Q: What does r²SCAN+rVV10 give for Na5SnBi4 (P4/mmm, No. 123)?
A: The mass density is 6.50 g cm⁻³, the ΔE vs. competing phases is 24 meV atom⁻¹, the cohesion energy is 2.28 eV atom⁻¹ and the N(E_F) is 0.38 per eV per atom.

Q: What does r2SCAN give for Sr4Cu2O7 (C2/m, No. 12)?
A: The mass density is 4.64 g cm⁻³, the ΔE vs. competing phases is 141 meV atom⁻¹ and the cohesion energy is 4.74 eV atom⁻¹.

Task: estimate the r2SCAN result for Rb3YF6 (I4/mmm, No. 139).
Answer: mass density 3.25 g cm⁻³, ΔE vs. competing phases 113 meV atom⁻¹ and cohesion energy 4.62 eV atom⁻¹

Task: estimate the r2SCAN result for ScMg2Ni (I4/mmm).
Answer: mass density 3.36 g cm⁻³, ΔE vs. competing phases 48 meV atom⁻¹, cohesion energy 3.22 eV atom⁻¹ and N(E_F) 0.61 per eV per atom

Q: What does PBEsol give for La6Ir2Cu (P-31m, No. 162)?
A: The mass density is 7.26 g cm⁻³, the ΔE vs. competing phases is 128 meV atom⁻¹ and the N(E_F) is 1.17 per eV per atom.

Q: What does r²SCAN+U give for SrCrTeO6 (C2, No. 5)?
A: The mass density is 4.93 g cm⁻³ and the ΔE vs. competing phases is 13 meV atom⁻¹.

Q: What does r2SCAN give for Ta4AlC2 (Cmcm, No. 63)?
A: The mass density is 13.33 g cm⁻³, the ΔE vs. competing phases is 113 meV atom⁻¹, the cohesion energy is 7.76 eV atom⁻¹ and the N(E_F) is 0.35 per eV per atom.

Task: estimate the r2SCAN result for Pd3Te2 (Cmcm).
Answer: mass density 9.62 g cm⁻³, ΔE vs. competing phases 63 meV atom⁻¹, cohesion energy 3.70 eV atom⁻¹ and N(E_F) 0.52 per eV per atom
Experiment gives it a density of 9.87 g/cm³ (Rh3Te2 type, X-ray density, X-ray diffraction).